First-principles data

We ran MACE-MPA-0 (machine-learned potential) on Gd1 K1 O6 Sn2 in P4/mmm, tetragonal and found that its cell volume per atom is 14 Å³ per atom.

When C1 N1 Ti4 in I-4m2, tetragonal (-1% uniaxial strain parallel to [100]) is calculated with GGA-PBEsol, the density of states within about 0.2 eV of the Fermi energy is 0.517 states/eV per atom, the energy difference ΔE with respect to the unstrained lattice is 1.732 meV per atom and the σ (uniaxial, tension positive) is -3.991 GPa.

We ran GGA-PBE on Cd3 S1 Te2 in I-4m2, tetragonal (under biaxial strain of +2% in the (100) plane) and found that its c lattice constant is 19.34 Å, its calculated density is 5.233 g cm⁻³, its average distance from each atom to its closest neighbor is 2.743 Å, its distance from sulfur to the closest atom in its first coordination shell is 2.631 Å, its maximum first-shell S–neighbour separation r_max is 2.662 Å and its strain perpendicular to the (100) plane is -1.640 %.

When Hf2 S1 Se5 Zr1 in P3m1, trigonal is calculated with MACE-MPA-0+D3(BJ) (machine-learned potential) (remark: without LO-TO splitting), the highest-frequency Γ mode without LO–TO splitting is 303 cm-1.

When Br3 Cl1 Na4 in Pm-3m, cubic (under biaxial strain of +2% in the (001) plane, other dimensions fixed) is calculated with DFT-LDA, the electron effective mass is 0.31 mₑ.

When Ba3ZrTi2O9 in Pmm2 (-1% uniaxial strain along [001]) is calculated with GGA-PBEsol, the electron effective mass is 0.71 mₑ.

We ran GGA-PBEsol on α-gallium(III) arsenate (-0.8% uniaxial strain parallel to [11-20]) and found that its a-axis length is 5.005 Å, its c lattice constant is 11.51 Å, its calculated density is 4.186 g cm⁻³, its average distance from each atom to its closest neighbor is 1.728 Å, its distance from gallium to the closest atom in its first coordination shell is 1.835 Å and its maximum first-shell Ga–neighbour separation r_max is 1.844 Å. As measured, unstrained GaAsO4 (hexagonal, P3121) has a density of 4.2 g/cm³. As measured, unstrained GaAsO4 (low quartz type, P3121) has a = 5 Å.

When CoNi2Cu2 in R-3m (-0.5% biaxial strain in the (0001) plane) is calculated with EAM (force field), the energy difference ΔE with respect to the unstrained lattice is 0.596 meV per atom and the average in-plane stress (σ_xx + σ_yy)/2 (tensile > 0) is -1.701 GPa.

When Al1 Co1 Ni1 in P3m1, trigonal (at the lattice parameters of FeCoNi) is calculated with GGA-PBE, the density of states within about 0.2 eV of the Fermi energy is 1.212 states/eV per atom, the Fermi velocity averaged over the Fermi surface is 2.267 10⁵ m/s, the degree of spin polarisation around E_F is -60.73 % and the maximum spin magnetic moment on a single atom is 1.119 μ_B.

When gallium mononitride (GaN) ([0001] axis strained by -1.5%, remaining dimensions unchanged) is calculated with GGA-PBEsol, the minimum optical phonon frequency ω_min at the Γ point (imaginary modes negative) is 135.9 cm-1, the average ε_∞ is 5.768, the mean long-wavelength refractive index is 2.402 and the linear birefringence (e-ray index minus o-ray index) is 0.024. Measurements on unstrained GaN (P63mc) find an electronic permittivity of 5.5. Measurements on unstrained GaN (wurtzite, P63mc) find a refractive index of 2.33 (visible range).

When cubic ScPb2TaO6 is calculated with WC, the relative total energy (P4/mmm phase taken as zero) is -25.22 meV per atom.

We ran SevenNet-l3i5+D3(BJ) (machine-learned potential) on Cd3 S1 Se5 Sn3 in P3m1, trigonal (remark: without LO-TO splitting) and found that its highest-frequency Γ mode without LO–TO splitting is 233 cm-1.

We ran GW (G₀W₀@PBE) on Mg1 Te2 Zn1 in P-4m2, tetragonal and found that its calculated min. direct gap is 2.615 eV.

We ran MACE-MPA-0 (machine-learned potential) on In2 Mg1 O6 Ti1 in P4/mmm, tetragonal (remark: without LO-TO splitting) and found that its highest-frequency Γ mode without LO–TO splitting is 749 cm-1.

When Ca1 Mn1 Zn1 in P4/nmm, tetragonal is calculated with DFT-LDA, the minimum optical phonon frequency ω_min at the Γ point (imaginary modes negative) is 107.8 cm-1.

We ran MACE-MPA-0 (machine-learned potential) on ScSn2BiO6 in P4/mmm and found that its minimum optical phonon frequency ω_min at the Γ point (imaginary modes negative) is -194.8 cm-1.

When Rh1 W1 in P-6m2, hexagonal is calculated with vdW-DF-C09, the calculated energy band gap is 0.0 eV. In experiments on Rh1 W1 (phase not stated), the band gap is 0 eV (a metal, no gap).

When zinc telluride (ZnTe) in R3m, rhombohedral is calculated with RPBE, the calculated energy band gap is 1.0 eV. Experiment gives ZnTe (phase not stated) a band gap of 2.26 eV (300 K, direct; zincblende and wurtzite not distinguished).

When Hf3Zr2N5 in R-3m (-2.25% biaxial strain in the (0001) plane) is calculated with GGA-PBEsol, the density of states within about 0.2 eV of the Fermi energy is 0.307 states/eV per atom, the energy difference ΔE with respect to the unstrained lattice is 18.69 meV per atom and the average in-plane stress (σ_xx + σ_yy)/2 (tensile > 0) is -11.57 GPa.

We ran PET-OMat-S (machine-learned potential) on Ir2 Ni1 in Immm, orthorhombic and found that its E_f is 0.0 eV per atom.

We ran GGA-PBEsol on germanium (Ge) in I4/mmm, tetragonal and found that its bulk modulus K is 62 GPa. Experiment gives Ge (phase not stated) a bulk modulus of 77 GPa (powder, from equation-of-state fit, energy-dispersive X-ray diffraction).

We ran DFT-LDA on C3 Hf2 Zr1 in P2/m, monoclinic (remark: doubtful: it includes the strain energy of another functional's geometry) and found that its E_f is -1.0 eV per atom.

When MgSiN2 in P3m1 (at 12 GPa) is calculated with PET-OMAD-S (machine-learned potential), the cell volume per atom is 10 Å³ per atom.

When Al1 Ga1 In1 N3 in Cc, monoclinic (+1.6% uniaxial strain parallel to [010]) is calculated with GGA-PBE, the a-axis length is 9.884 Å, the b-axis lattice constant is 5.811 Å, the c lattice constant is 5.312 Å, the calculated density is 5.521 g cm⁻³, the average distance from each atom to its closest neighbor is 1.967 Å and the distance from gallium to the closest atom in its first coordination shell is 1.978 Å.

When Co6 Ta1 W1 in P-6m2, hexagonal is calculated with GGA-PBEsol, the minimum optical phonon frequency ω_min at the Γ point (imaginary modes negative) is 109.3 cm-1.

When calcium carbonate (CaCO3) in Pnma, orthorhombic (+1% uniaxial strain parallel to [001]) is calculated with GGA-PBE, the electron effective mass is 1.39 mₑ.

We ran GGA-PBE on Nd1 O6 Pb1 Ta1 Zn1 in F-43m, cubic (under 15 GPa pressure) and found that its calculated energy band gap is 0.0 eV.

We ran GGA-PBE on O6 Sn1 Sr1 Ti2 in P4/mmm, tetragonal and found that its cell volume per atom is 12 Å³ per atom.

We ran MACE-MPA-0 (machine-learned potential) on As1 Co6 P3 Sc1 in P-6m2, hexagonal (remark: without LO-TO splitting) and found that its highest-frequency Γ mode without LO–TO splitting is 394 cm-1.

We ran GGA-PBEsol on Hf1 N4 Nb2 Ti1 in P2/m, monoclinic and found that its distance from titanium to the closest atom in its first coordination shell is 2.137 Å and its maximum first-shell Ti–neighbour separation r_max is 2.141 Å.

When C2 Si1 Sn1 in P-4m2, tetragonal (under biaxial strain of +3% in the (110) plane, other dimensions fixed) is calculated with GW (G₀W₀@PBE), the calculated energy band gap is 1.4 eV.

When N2 V1 Zr1 in R-3m, rhombohedral is calculated with MACE-MPA-0 (machine-learned potential), the E_f is -1.3 eV per atom.